First-principles data

Q: What does r2SCAN give for the neutral O vacancy (VO) in ilmenite-type cadmium titanate?
A: The vacancy-induced change in total magnetic moment is 0.00 μ_B.